Cs2RuF6 [#139] | r2SCAN | magnitude of the Ru quadrupole coupling constant: 254 MHz | highest Ru NQR frequency: 75.8 MHz
C7H8BNO2 [#19] | r2SCAN+rVV10 | magnitude of the N quadrupole coupling constant: 2.18 MHz | highest N NQR frequency: 1.65 MHz
CaMgCuAl [#12] | r2SCAN | magnitude of the Mg quadrupole coupling constant: 4.94 MHz | highest Mg NQR frequency: 1.47 MHz | electric field gradient (EFG) Vzz at copper nuclei: 1.69 ×10²¹ V/m² | EFG asymmetry parameter η at the Cu site: 0.02 | magnitude of the Cu quadrupole coupling constant: 9.01 MHz | highest Cu NQR frequency: 4.50 MHz
KCoAlCl6 [#5] | r2SCAN+U+rVV10 | magnitude of the Co quadrupole coupling constant: 87.3 MHz | highest Co NQR frequency: 18.7 MHz | electric field gradient (EFG) Vzz at aluminum nuclei: 0.035 ×10²¹ V/m² | EFG asymmetry parameter η at the Al site: 0.74 | magnitude of the Al quadrupole coupling constant: 0.125 MHz | highest Al NQR frequency: 0.035 MHz
Sc4Mg2Zr [Cmmm] | r2SCAN | magnitude of the Zr quadrupole coupling constant: 8.33 MHz | highest Zr NQR frequency: 2.27 MHz
KMgCl2F [P4/mmm] | r2SCAN | magnitude of the Mg quadrupole coupling constant: 15.8 MHz | highest Mg NQR frequency: 4.73 MHz | electric field gradient (EFG) Vzz at chlorine nuclei: 6.51 ×10²¹ V/m² | EFG asymmetry parameter η at the Cl site: 0.57 | magnitude of the Cl quadrupole coupling constant: 12.9 MHz | highest Cl NQR frequency: 6.78 MHz
Cs2CaTa6Cl18 [#148] | r2SCAN | magnitude of the Ca quadrupole coupling constant: 0.352 MHz | highest Ca NQR frequency: 0.075 MHz | electric field gradient (EFG) Vzz at tantalum nuclei: -18.7 ×10²¹ V/m² | EFG asymmetry parameter η at the Ta site: 0.00 | magnitude of the Ta quadrupole coupling constant: 1430 MHz | highest Ta NQR frequency: 307 MHz
CaRu3O12 [#161] | r2SCAN | magnitude of the Ru quadrupole coupling constant: 90.5 MHz | highest Ru NQR frequency: 25.6 MHz
NaCl2F8 [#15] | r2SCAN | magnitude of the Cl quadrupole coupling constant: 113 MHz | highest Cl NQR frequency: 56.5 MHz
Li2Ba2USe5 [C2/m] | r2SCAN+rVV10 | magnitude of the Ba quadrupole coupling constant: 38.9 MHz | highest Ba NQR frequency: 19.8 MHz
Ba3CaCuSi6O17 [Ama2] | r2SCAN+U | magnitude of the Cu quadrupole coupling constant: 42.6 MHz | highest Cu NQR frequency: 21.3 MHz
RbGdO2 [#166] | r2SCAN | magnitude of the Gd quadrupole coupling constant: 582 MHz | highest Gd NQR frequency: 291 MHz | electric field gradient (EFG) Vzz at oxygen nuclei: 0.31 ×10²¹ V/m² | EFG asymmetry parameter η at the O site: 0.04 | magnitude of the O quadrupole coupling constant: 0.194 MHz | highest O NQR frequency: 0.058 MHz